{"compound": "SnGe₃", "space_group": "R3m", "system": "+1.5% biaxial strain in the (0001) plane, other dimensions held", "method": "optB88-vdW", "density of states within about 0.2 eV of the Fermi energy [states/eV per atom]": 0.081}
{"compound": "Co₂NiCdN", "space_group": "P4/mmm", "method": "r2SCAN-L", "ΔEf [eV/atom]": -0.02}
{"compound": "rhombohedral C3S", "space_group": "R3m", "system": "-3.6% biaxial strain in the (10-10) plane", "method": "AM05", "computed bandgap [eV]": 3.32}
{"compound": "WV₂TaC₄", "space_group": "R3m", "method": "HISS", "density of states within about 0.2 eV of the Fermi energy [states/eV per atom]": 0.262}